DFT results

Task: estimate the LDA result for fluorite-type germanium dioxide (remark: doubtful: it includes the strain energy of another functional's geometry).
Answer: energy relative to the Fd$\bar{3}$m phase 292.5 meV per atom

Task: estimate the non-SCC DFTB (tight binding) result for beta-Si3N4 (P63/m).
Answer: energy relative to the Fd$\bar{3}$m phase -727.2 meV per atom

Q: What does LDA give for tin disulfide (SnS$_2$) (No. 122) (remark: doubtful: it includes the strain energy of another functional's geometry)?
A: The energy relative to the Fd$\bar{3}$m phase is 131.1 meV per atom.